## trigonal SrMg5As4 (space group P-3m1, trigonal)
LDA results
formation energy: -0.82 eV per atom

## La2S2Te (space group Immm)
PBEsol+D3(BJ) results
remark: doubtful: it includes the strain energy of another functional's geometry
formation energy: -1.91 eV per atom

## orthorhombic CuPS (space group Pnma, orthorhombic)
PBEsol results
formation energy: -0.27 eV per atom

## orthorhombic ThSF2 (space group Pmmn, orthorhombic)
r2SCAN results
formation energy: -3.68 eV per atom

## Ag5Se (space group P-62m)
PBEsol results
formation energy: 0.02 eV per atom

## trigonal Rb2AlF6 (space group P-3m1, trigonal)
HSE06 results
formation energy: -2.81 eV per atom

## monoclinic ordered Ba0.75Ca0.25ZnGe (space group C2/m, monoclinic)
PBEsol results
formation energy: -0.51 eV per atom

## rhombohedral Sr2AuP (space group R3m, rhombohedral)
rMS-RPBEl results
formation energy: -0.86 eV per atom

## rhombohedral BeZn3S4 (space group R3m, rhombohedral)
r2SCAN results
formation energy: -1.01 eV per atom

## monoclinic Ba2CaSnSe4 (space group P2/m, monoclinic)
PBEsol+D3(BJ) results
remark: doubtful: it includes the strain energy of another functional's geometry
formation energy: -1.61 eV per atom

## Li2PbSnS2Se2 (space group C2)
WC results
remark: doubtful: it includes the strain energy of another functional's geometry
formation energy: -0.77 eV per atom

## tetragonal ordered WGe0.25Si1.75 (space group P4mm, tetragonal)
PBEsol results
formation energy: -0.39 eV per atom

## tetragonal AuSn2In (space group I4/mmm, tetragonal)
HSE06 results
remark: doubtful: it includes the strain energy of another functional's geometry
formation energy: 0.09 eV per atom

## tetragonal zinc gallium selenide (ZnGa2Se4) (space group P-42m, tetragonal)
AM05 results
formation energy: -0.62 eV per atom

## orthorhombic TiCu5 (space group Cmmm, orthorhombic)
BEEF-vdW results
formation energy: 0.02 eV per atom

## tetragonal Ag4CuAl5 (space group P4/mmm, tetragonal)
PET-OMat-S (machine-learned potential) results
formation energy: -0.05 eV per atom

## Ga4AlAs2N3 (space group P1)
r2SCAN results
formation energy: -0.48 eV per atom

## CaGd2InS (space group P4/mmm)
HSE06 results
remark: not the ground state
formation energy: -0.96 eV per atom

## tetragonal Ag2InBO4 (space group I-4, tetragonal)
SevenNet-0 (machine-learned potential) results
formation energy: -1.20 eV per atom

## rhombohedral ordered Sb1.5P0.5As2Al (space group R3m, rhombohedral)
r2SCAN results
formation energy: -0.07 eV per atom

## Cd3Hg3S2Se4 (space group P3m1)
rev-vdW-DF2 results
formation energy: -0.37 eV per atom

## monoclinic YScBi2O8 (space group P2, monoclinic)
PBEsol results
formation energy: -2.03 eV per atom

## Ga3AlSb2As2 (space group Pmm2)
LDA results
remark: doubtful: it includes the strain energy of another functional's geometry
formation energy: -0.20 eV per atom

## ZrVSe2Te2 (space group P3m1)
rVV10 results
formation energy: -0.73 eV per atom